DFT results

| crystal | space group | system | method | remark | result |
|---|---|---|---|---|---|
| As3In6P2Sb | P3m1 | +3% equibiaxial strain in (0001) | PBEsol | - | density of states within about 0.4 eV of the Fermi energy 0.477 states/eV per atom; energy relative to the unstrained structure 11.88 meV per atom; mean biaxial stress (tension positive) 2.430 GPa |
| TiSn2S4Se2 | P-3m1 | - | PET-MAD-S 1.6+D3(BJ) (machine-learned potential) | - | G_VRH 22.85 GPa; modulus of elasticity (Hill average) 57.08 GPa; stiffness matrix element C11 124.8 GPa; stiffness matrix element C12 35.67 GPa; stiffness matrix element C13 11.56 GPa; stiffness matrix element C33 38.21 GPa |
| GeHfO8Sn2 | Pmm2 | - | r²SCAN+rVV10 | - | atomic volume 10.9 Å^3/atom |
| GeO7SiY2 | Cm | - | BLYP+U | - | average electron effective mass 0.50 m_0 |
| BaSe6Sn2Sr | Imm2 | - | PBEsol | - | atomic volume 28.5 Å^3/atom |
| GaInTe2 | I4/mcm | pressure: 4 GPa, input structure: I4/mcm | LDA | - | enthalpy difference with respect to the I222 structure -50.34 meV per atom |
| Ag2InSn | Cmmm | +2% equibiaxial strain in (010) | PW91 | doubtful | density of states within about 0.2 eV of the Fermi energy 0.362 states/eV per atom |
| MoVP2F2 | P-6m2 | - | r²SCAN+rVV10 | - | mass per unit volume 4.883 g/cm^3; mean NN distance 2.342 Å; cell length a 2.747 Å; cell length c 12.85 Å; mean bond length between the F site and its 3 nearest neighbours 2.232 Å |
| lutetium tantalate | P-4m2 | - | WC | - | calculated bandgap 2.07 eV |
| AlLa5O9 | P3m1 | - | rSCAN | doubtful | hole effective mass (harmonic mean over directions) 7.511 m_0 |
| Co3Fe5Pt2 | P4/mmm | - | PET-OMat-S (machine-learned potential) | - | bulk modulus K 191 GPa |
| BiInSeTe2 | - | nanosheet | MACE-MPA-0 (machine-learned potential) | - | in-plane ⟨Y2D⟩ 46.71 N/m |
| AlBGa2N4 | Pm | - | r2SCAN | doubtful | hole effective mass (harmonic mean over directions) 0.572 m_0 |
| CuGeSb2Te5 | P3m1 | -1.5% uniaxial strain parallel to [1-100] | rev-vdW-DF2 | - | atomic volume 28.1 Å^3/atom |
| Al2HfO6Sr | P4/mmm | - | r²SCAN+rVV10 | - | calculated bandgap 2.60 eV |
| Ga2In2SSe3 | - | nanosheet, in-plane εxx = εyy = +0.75% | GLLB-SC | doubtful | hole effective mass (harmonic mean over directions) 2.884 m_0 |
| Ag3Cu3Sn2 | Pm | -1% uniaxial strain along [001] | PBE | doubtful | energy relative to the unstrained structure 0.529 meV per atom |
| Co2Nb | Fd-3m | +0.5% equibiaxial strain in (111) | PBEsol | - | density of states within about 0.2 eV of the Fermi energy 1.568 states/eV per atom; energy relative to the unstrained structure 0.868 meV per atom; mean biaxial stress (tension positive) 2.472 GPa |
| GaAlAs2 | P3m1 | +3.6% biaxial strain in the (0001) plane, other dimensions held | r2SCAN | - | average electron effective mass 0.12 m_0 |
| Rb4Se4Zr | P-43m | - | optB88-vdW | - | average electron effective mass 0.44 m_0 |
| Hf2Ta | P-3m1 | - | PBE | - | atomic volume 21.1 Å^3/atom |
| GeO8Si3 | C2 | - | PBEsol | - | atomic volume 14.8 Å^3/atom |
| Hf6O | P-31c | - | PBEsol | - | density of states within about 0.4 eV of the Fermi energy 0.601 states/eV per atom |
| α-molybdenum disilicide | I4/mmm | (110) biaxial strain, ε∥ = +1.5%, ε⊥ = 0 | MACE-MPA-0 (machine-learned potential) | - | lowest Γ-point phonon frequency excluding acoustic modes (imaginary reported as negative) 230.6 cm-1 |
| Al4Mo | Immm | under 2 GPa | PBEsol | - | density of states within about 0.2 eV of the Fermi energy 0.499 states/eV per atom; spin polarisation of the electronic states near the Fermi level -7.18 %; maximum site-projected spin moment 0.332 Bohr magnetons |
| CoNi2B3 | Cmcm | - | MACE-MPA-0 (machine-learned potential) | without LO-TO splitting | ω_max(Γ) 726 cm-1 |
| LaLuAl2O6 | I-42m | at 12 GPa | r2SCAN | - | calculated minimum direct band gap 4.444 eV |
| Fe2Ge3Si | Fmm2 | [001], [010] shear strain component = +3% | PET-OMat-S (machine-learned potential) | - | energy relative to the unstrained structure 4.025 meV per atom; shear stress 3.095 GPa |
| C4Ge2Si5Sn | P3m1 | +1.2% uniaxial strain parallel to [1-100] | PBE | - | atomic volume 14.7 Å^3/atom |
| NaLaMn2O6 | P4/mmm | spins ferromagnetic | LDA | - | maximum site-projected spin moment 2.268 Bohr magnetons |
| GaInS2 | P-6m2 | -3.6% uniaxial strain parallel to [0001] | PBE+D3(BJ) | - | cell length a 3.747 Å; cell length c 15.15 Å; mass per unit volume 4.483 g/cm^3; mean NN distance 2.440 Å; smallest first-neighbour distance of gallium 2.382 Å; d_max from Ga to its first coordination shell 2.435 Å |
| D022 titanium trialuminide | - | - | PBEsol | - | density of states within about 0.2 eV of the Fermi energy 0.431 states/eV per atom; ⟨vF⟩ 4.644 10⁵ m/s |